Calculated properties

[r²SCAN] orthorhombic Th4Pt3Au (Imm2, orthorhombic): electrons per atom (filled shells, Th 6d) = 2.8, band centre from the Fermi level (filled shells, Th 6d) = -2.83 eV, electrons per atom (filled shells, Th 5f) = 0.5, band centre from the Fermi level (filled shells, Th 5f) = -2.47 eV, electrons per atom (filled shells, Pt 5d) = 8.7, band centre from the Fermi level (filled shells, Pt 5d) = -4.06 eV